Computed values

Q: What does r2SCAN with semicore states give for a Zn atom (bonded to 4 O at 1.88 to 2.20 Å) in a-GaZnO (Ga:Zn = 2:1) (defect-free, quenched sample 2) (remark: such values missed their lab check; a learned potential made the glass)?
A: The quadrupole coupling C_Q of ⁶⁷Zn is 26.2 MHz.

Q: What does r2SCAN+rVV10 give for wurtzite AlN co-doped with Ca (16.7% of cation sites) and Hf (16.7% of cation sites) ((0001) film at +1% biaxial strain, one quasi-random Al32Ca8Hf8N48 cell) (remark: this method missed its lab check)?
A: The optical permittivity perpendicular to c is 4.96 and the optical permittivity along c is 5.14.